compound & symmetry & method & remark & heat of formation [eV per atom] \\
\hline
Zr3Te & P4/mmm & r2SCAN+rVV10 & - & 0.2 \\
HfCu2 & I4/mmm & r2SCAN & - & -0.1 \\
Zr$_4$CdSiC$_2$ & #187 & SevenNet-0 (machine-learned potential) & - & -0.7 \\
Al$_5$As$_3$Sb$_2$ & #160 & WC & doubtful: it includes the strain energy of another functional's geometry & -0.3 \\
TaNi & P4/nmm & r2SCAN+rVV10 & - & -0.2 \\
Cu$_2$MnSiSe$_4$ & #121 & optB88-vdW & - & -0.3 \\
ScGeSbSe$_4$ & #160 & r2SCAN+rVV10 & - & -0.8 \\
magnesium thiogallate (MgGa$_2$S$_4$) & #63 & rMS-RPBEl & doubtful: it includes the strain energy of another functional's geometry & -0.6 \\
MoZnInF6 & P312 & r2SCAN & - & -2.4 \\
aluminum monotelluride (AlTe) & #194 & HSE06+D3(BJ) & doubtful: it includes the strain energy of another functional's geometry & -0.2 \\
CaRh$_3$GaGe & #187 & AM05 & - & -0.6 \\
SrCa3S4 & P4/mmm & HSE06 & - & -2.3 \\
WTi$_2$VC$_4$ & #160 & TM & doubtful: it includes the strain energy of another functional's geometry & -0.6 \\
ZrTi$_2$PdO & #140 & LDA & doubtful: it includes the strain energy of another functional's geometry & -1.6 \\
Ca$_3$Hf$_2$O$_7$ & #139 & revTPSS & doubtful: it includes the strain energy of another functional's geometry & -3.2 \\
AgPdAu$_6$ & #139 & HSE06 & - & -0.1 \\
In$_6$N$_5$As & #157 & LDA & - & -0.1 \\
Zn$_4$SSe$_3$ & #156 & PET-OMAD-S (machine-learned potential) & - & -0.7 \\
SrMgAu2Si2 & P-3m1 & PBEsol & - & -0.5 \\
CsKF$_2$ & #166 & PBEsol+D3(BJ) & - & -3.0 \\
Mo$_4$Se$_5$Te$_3$ & #156 & r2SCAN+rVV10+SOC & - & -0.6 \\
Zr$_2$Ti$_3$VC$_6$ & #123 & PBEsol & - & -0.8 \\
Ag6P2O6SeS & R3 & PBEsol & - & -0.3 \\
CsNa2I3 & P-3m1 & HSE06 & - & -1.5 \\